DFT results

Formula & Space group & Case & Method & Remark & ⁸⁹Y HFC principal value (smallest in magnitude) [MHz] & ⁸⁹Y HFC principal value (middle in magnitude) [MHz] & ⁸⁹Y principal hyperfine coupling constant (largest in magnitude) [MHz] \\
\hline
cubic Y2O3 & Ia-3 & Si_{Y}, charge +2, spin 1/2, on the Y site with 6 O at a mean 2.28 Å, about C1 symmetry, nucleus: Y with 6 O at 2.21 to 2.48 Å, 2.23 Å from the atom with the most spin & HSE06 & the isotropic part lacks core polarization & 8.29 & 8.47 & 8.91 \\